Q: What does r2SCAN give for amorphous Ga2O3 in contact with 1L MoSe2 (remark: a learned potential made the glass; this method failed its lab check)?
A: The density of the dielectric is 4.987 g/cm³ and the insulator ε∞ is 3.396.

Task: estimate the r2SCAN+rVV10 with HSE06 band edges result for Fe(110)/Y2SiO5(−111).
Answer: Ec − EF at the interface 2.72 eV